## SnGe4Si [P3m1], substitutional Sb impurity at the Sn site (SbSn), 1-in-4 replacement
DFT (r2SCAN) results
electronic density of states near the Fermi level (within about 0.4 eV): 0.148 states/eV per atom

## zinc-blende cadmium sulfide [F-43m], (110) surface, 10.3-Å-thick slab
HSE06@PBE results
electron affinity: 4.1 eV
experiment: CdS (P63mc): electron affinity = 4.5 eV

## GeBi4Te7 [P-3m1], neutral missing Bi atom (VBi) (site 2 of 2), 36-atom supercell
DFT (r2SCAN) results
remark: doubtful: the moment doesn't fit the electron count, so bands are partly filled on this k-mesh
total spin moment per cell: 2.555 μ_B
max. atomic spin moment m_s: 0.275 μ_B

## K5Cl3Br2 [C2/m], neutral K interstitial, 30-atom cell
DFT-PBE results
max. displacement of host atoms: 0.665 Å

## zinc tin antimonide [I-42d], (110) surface, 4.4-Å-thick slab
DFT-PBEsol results
specific surface energy: 0.5 J/m2

## Sn2STe [Cm], (010) surface, 8.5-Å-thick slab
DFT-PBEsol results
E_vac − E_VBM: 4.5 eV

## Mg5Ge [R32], neutral missing Mg atom (VMg) (next to 2 Ge and 10 Mg), 24-atom supercell
DFT (LDA) results
electronic density of states near the Fermi level (within about 0.4 eV): 0.419 states/eV per atom

## HfTaC2 [R-3m], substitutional Zr impurity at the Hf site (ZrHf), 1-in-7 replacement
DFT-PBE results
remark: doubtful: it includes the strain energy of another functional's geometry
substitutional energy: 0.2 eV